1. bare a-InGaZnO4, surface Zn atom (bonded to 3 O, and to C of the adsorbate; 1.7 Å below the adsorbate-free surface's top heavy atom) beside reacted AlMe3 (split into C2H6Al (on O and Zn) and CH3 (on In)), coverage 0.86 per nm²: r2SCAN ΔSCF on r2SCAN+rVV10 geometries (remark: its lab check passed, but had no case like this; one small patch, and a learned potential made the glass; its calibration, in a metal, may not carry over; other products may be lower) Zn 2p3/2 XPS peak position on a binding-energy scale zeroed at the adsorbate-free surface's vacuum level and calibrated with one measured line 1028.01 eV
2. fluorinated wurtzite ZnO(10-10), with 11.9 F per nm², surface Zn atom (bonded to 2 O and 2 F, and to Cl of the adsorbate; 2.7 Å below the adsorbate-free surface's top heavy atom) beside reacted MoO2Cl2 (split into ClMoO2 (on F, O and Zn) and Cl (on Zn)), coverage 0.75 per nm²: PBEsol ΔSCF on r2SCAN+rVV10 geometries (remark: its lab check passed, but had no case like this; the surface is metastable, as it has a lower form; its calibration, in a metal, may not carry over; other products may be lower) Zn 2p3/2 XPS peak position on a binding-energy scale zeroed at the adsorbate-free surface's vacuum level and calibrated with one measured line 1028.36 eV